| crystal | space group | functional | result |
|---|---|---|---|
| Ti2MoRu | P4/mmm, #123 | r²SCAN | unscreened plasma energy of free electrons 6.60 eV; least unscreened plasma energy over polarisations 6.12 eV; lowest plasmon 10.92 eV; sunlight absorbed by an opaque piece 37 %; daylight through a 10 nm film 16 %; width of hyperbolic range 0.00 eV |
| Ba4PbTeBr2 | P2/m, #10 | r²SCAN+rVV10 | interband ε2 (0.5 eV) 4.6; interband ε2 (0.75 eV) 5.1; interband ε2 (1 eV) 6.3; interband ε2 (1.25 eV) 5.6; interband ε2 (1.5 eV) 5.3; interband ε2 (2 eV) 4.6 |
| LaNi2Pt | R-3m, #166 | r²SCAN | electrons per atom (filled shells, La 5d) 2.4; band centre from the Fermi level (filled shells, La 5d) -2.99 eV; electrons per atom (filled shells, La 4f) 0.3; band centre from the Fermi level (filled shells, La 4f) -2.10 eV; electrons per atom (filled shells, Ni 3d) 8.8; band centre from the Fermi level (filled shells, Ni 3d) -1.74 eV |
| RbAuCl4 | C2/c, #15 | r²SCAN+rVV10 | nearest neighbours (Au–Cl) 2.29 Å; nearest neighbours (Rb–Cl) 3.35 Å |
| Rb3Pb2Br5Cl2 | I4/mmm | r²SCAN shifted to the HSE06 gap with spin–orbit coupling | refractive index at 589 nm (across c) 2.23; refractive index at 589 nm (along c) 2.00 |
| YIrP | P63/mmc | r²SCAN | interband ε2 (3 eV) 7.8; interband ε2 (5 eV) 7.2 |
| SrGaSn | P-6m2, #187 | r²SCAN | wavelength (dip in reflectance) 680 nm; reflectance (dip in reflectance) 32 % |
| Zr3TiO8 | I-42m | r²SCAN shifted to the HSE06 gap | refractive index at 589 nm (across c) 2.27; refractive index at 589 nm (along c) 2.15 |
| Ca3Ni2Sn2 | Pbcm, #57 | r²SCAN | states at Fermi level with spin-orbit coupling 0.42 per eV per atom |
| Ca3Zn2Ga | P4/mmm | r²SCAN | permittivity at 633 nm (ε1) -4.9; permittivity at 633 nm (ε2) 9.1 |
| SrLaCoO4 | Cmcm, #63 | HSE | calculated least direct gap 2.56 eV; calculated band gap with spin-orbit coupling 2.56 eV; calculated least direct gap with spin-orbit coupling 2.56 eV |
| TiNbSi | P-62m, #189 | r²SCAN | interband ε2 (3 eV) 15; interband ε2 (5 eV) 10 |
| CaCrH5 | Pnma, #62 | r²SCAN | distance to the next valence band of its spin 0.13 eV |
| LaCo2In5 | Immm, #71 | r²SCAN | electrons per atom (filled shells, La 5d) 2.0; band centre from the Fermi level (filled shells, La 5d) -2.00 eV; electrons per atom (filled shells, La 4f) 0.2; band centre from the Fermi level (filled shells, La 4f) -1.02 eV; electrons per atom (filled shells, Co 3d) 7.9; band centre from the Fermi level (filled shells, Co 3d) -1.74 eV |
| Ca2Mg2As2O | I4/mmm, #139 | HSE | calculated least direct gap 1.78 eV; calculated band gap with spin-orbit coupling 1.66 eV |
| Sr3Pd3Zn | Cmcm, #63 | r²SCAN | elastic constant (C44) 26.3 GPa; elastic constant (C55) 23.7 GPa; elastic constant (C66) 24.0 GPa |